{"formula": "monoclinic Na3Pa2PuTe6", "sg": "C2/m", "xc": "r2SCAN+rVV10", "formation energy per atom [eV/atom]": -1.17}
{"formula": "hexagonal Ca2AgAuP2", "sg": "P-6m2", "xc": "r2SCAN meta-GGA", "formation energy per atom [eV/atom]": -0.93}
{"formula": "monoclinic Rb2Ag3Cl5", "sg": "C2/m", "xc": "r2SCAN+rVV10", "formation energy per atom [eV/atom]": -1.32}
{"formula": "orthorhombic Rb2AgMnS4", "sg": "Fddd", "xc": "r2SCAN+rVV10", "formation energy per atom [eV/atom]": -0.84}
{"formula": "orthorhombic Sc3PdS", "sg": "Cmcm", "xc": "r2SCAN meta-GGA", "formation energy per atom [eV/atom]": -1.21}
{"formula": "LuAgSn", "sg": "P63mc", "xc": "r2SCAN meta-GGA", "formation energy per atom [eV/atom]": -0.55}
{"formula": "tetragonal La2ScRh4P3", "sg": "P-4m2", "xc": "r2SCAN meta-GGA", "formation energy per atom [eV/atom]": -1.21}
{"formula": "FePd2Cu", "sg": "I4/mmm", "xc": "r2SCAN meta-GGA", "formation energy per atom [eV/atom]": -0.17}
{"formula": "tetragonal CePtGa3", "sg": "I4mm", "xc": "r2SCAN meta-GGA", "formation energy per atom [eV/atom]": -0.87}
{"formula": "monoclinic TlInPuCl6", "sg": "Pc", "xc": "r2SCAN+U", "formation energy per atom [eV/atom]": -1.64}
{"formula": "rhombohedral Li4CuAt5", "sg": "R3m", "xc": "r2SCAN+rVV10", "formation energy per atom [eV/atom]": -0.89}
{"formula": "Mg4Ga5", "sg": "C2/m", "xc": "r2SCAN meta-GGA", "formation energy per atom [eV/atom]": -0.10}
{"formula": "monoclinic Na3Pr2TmSe6", "sg": "C2/m", "xc": "r2SCAN+rVV10", "formation energy per atom [eV/atom]": -1.95}
{"formula": "cubic Cu6IrO8Cl", "sg": "Fm-3m", "xc": "r2SCAN meta-GGA", "formation energy per atom [eV/atom]": -0.80}
{"formula": "monoclinic Tl3V2Cl9", "sg": "Cm", "xc": "r2SCAN+U+rVV10", "formation energy per atom [eV/atom]": -1.39}
{"formula": "monoclinic CrRhIr3", "sg": "Cm", "xc": "r2SCAN meta-GGA", "formation energy per atom [eV/atom]": -0.13}
{"formula": "orthorhombic Ba2GaGeTe5", "sg": "Cmc21", "xc": "r2SCAN+rVV10", "formation energy per atom [eV/atom]": -1.03}
{"formula": "hexagonal RaCeN2", "sg": "P63/mmc", "xc": "r2SCAN meta-GGA", "formation energy per atom [eV/atom]": -1.12}
{"formula": "triclinic CrTa2O5N", "sg": "P1", "xc": "r2SCAN+U", "formation energy per atom [eV/atom]": -2.62}
{"formula": "tetragonal YRhCuGe2", "sg": "I-4m2", "xc": "r2SCAN meta-GGA", "formation energy per atom [eV/atom]": -0.69}
{"formula": "hexagonal Th2Ni17", "sg": "P63/mmc", "xc": "r2SCAN meta-GGA", "formation energy per atom [eV/atom]": -0.21}
{"formula": "Ca2PtZn", "sg": "P21/m", "xc": "r2SCAN meta-GGA", "formation energy per atom [eV/atom]": -0.71}
{"formula": "triclinic TiW3(PO4)6", "sg": "P1", "xc": "r2SCAN+U", "formation energy per atom [eV/atom]": -2.45}
{"formula": "orthorhombic In2NpBr3F3", "sg": "Imm2", "xc": "r2SCAN meta-GGA", "formation energy per atom [eV/atom]": -2.15}